DFT results

Crystal; Symmetry; System; observed; Method; Remark; Result
Ta5W4; I4/mmm; -; -; DFT (r2SCAN); -; "shear modulus 73 GPa; Young's modulus 200 GPa"
BiSbS3; Pnma; (1 0 0) surface; -; r2SCAN+D4; -; ionization energy 5.81 eV
SmGaTe2; P2_1/m; -; -; r2SCAN+rVV10; 4f moments left out; magnetic moment 0.00 μB per atom
V5Ge3; I4/mcm; (112) surface; -; DFT (r2SCAN); -; surface energy 1.89 J/m²
Sr7Cu16TiO24; C2; -; -; r2SCAN+U; -; "density 5.46 g/cm³; energy above competing phases 99 meV/atom"
B2 TiCo; Pm-3m; (1 1 0) surface; -; RPBE; -; adsorption energy of C by RPBE 1.02 eV
ilmenite-type ZnGeO3; R-3; -; -; optB86b-vdW; -; volume 10.1 Å³ per atom
PuGe3; Pm-3m; -; density = 10.07 g/cm³ (AuCu3 type, X-ray); DFT (r2SCAN); -; "density 9.94 g/cm³; energy above competing phases 16 meV/atom; cohesive energy 4.11 eV/atom; states at Fermi level 0.79 per eV per atom"
Nb4NiSi; P4/mcc; (2 1 1) surface, spin polarisation off; -; DFT (r2SCAN); -; surface energy 2.52 J/m²
Pt2Au13; P-1; (0 3 -1) surface; -; DFT (r2SCAN); -; surface energy 0.97 J/m²
ordered Ba0.2Sr0.8TiO3; P4/mmm; (0 0 1) surface; -; DFT (r2SCAN); -; surface energy 1.09 J/m²
VCoAl; Cmcm; (1 3 1) surface; -; DFT (r2SCAN); -; surface energy 2.36 J/m²